At the r²SCAN-D4//ωB97X-D3(BJ) level, the gas-phase dissociative electron attachment e⁻ + Te(SMe)2 → Te(SMe)⁻ + SMe (remark: not checked against measurements) shows a thermochemical threshold energy at 0 K of 0.22 eV.